Simulation summary

calcium hafnium zirconium antimonide (Ca3HfZr2Sb6) (Cm) was studied in HSE06, where its calculated E_gap equals 0.00 eV.